{"formula": "zinc blende AlAs", "case": "uniaxial strain ∥ [110]: -1.5%", "xc": "r²SCAN", "ρ_calc [g/cm³]": 3.727, "nearest-neighbor distance averaged over all atoms [Å]": 2.447, "shortest As nearest-neighbour distance [Å]": 2.447, "longest As–neighbour distance in the first coordination sphere [Å]": 2.457, "average strain perpendicular to the loading direction [%]": 0.356, "experiment": "unstrained AlAs (zincblende, F-43m): density = 3.76 g/cm³"}
{"formula": "Be4S3O", "sg": "#215", "xc": "r²SCAN", "ρ_calc [g/cm³]": 2.513, "nearest-neighbor distance averaged over all atoms [Å]": 1.883, "lattice constant a [Å]": 4.609, "mean S-site bond distance (CN = 4) [Å]": 2.086}
{"formula": "BaCaSnBi", "sg": "#47", "xc": "r²SCAN", "ρ_calc [g/cm³]": 6.167, "nearest-neighbor distance averaged over all atoms [Å]": 3.570, "average bond length from Ca to its 12 closest atoms [Å]": 3.647, "average bond length from Ba to its 12 closest atoms [Å]": 3.647}
{"formula": "HfIr2Zn", "sg": "#225", "xc": "r²SCAN", "ρ_calc [g/cm³]": 16.93, "nearest-neighbor distance averaged over all atoms [Å]": 2.715, "lattice constant a [Å]": 6.270, "mean Ir-site bond distance (CN = 8) [Å]": 2.715}
{"formula": "YCuSSe", "sg": "#35", "xc": "HSE06", "ρ_calc [g/cm³]": 4.978, "nearest-neighbor distance averaged over all atoms [Å]": 2.572, "lattice constant a [Å]": 8.865, "length of lattice vector b [Å]": 9.333, "c [Å]": 4.249, "mean Cu-site bond distance (CN = 4) [Å]": 2.530}
{"formula": "CaCuGeH", "sg": "#129", "xc": "r²SCAN", "ρ_calc [g/cm³]": 4.694, "nearest-neighbor distance averaged over all atoms [Å]": 2.365, "lattice constant a [Å]": 4.058, "c [Å]": 7.617, "mean Cu-site bond distance (CN = 4) [Å]": 2.397}
{"formula": "TaNi2Cu", "sg": "I4/mmm", "xc": "r²SCAN", "ρ_calc [g/cm³]": 12.16, "nearest-neighbor distance averaged over all atoms [Å]": 2.579, "lattice constant a [Å]": 3.716, "c [Å]": 7.154, "mean Ta-site bond distance (CN = 12) [Å]": 2.595}
{"formula": "W7Ir", "sg": "#12", "xc": "r²SCAN", "ρ_calc [g/cm³]": 19.52, "nearest-neighbor distance averaged over all atoms [Å]": 2.693, "lattice constant a [Å]": 5.483, "length of lattice vector b [Å]": 8.881, "c [Å]": 5.483, "lattice parameter β (conventional cell) [degrees]": 109.5}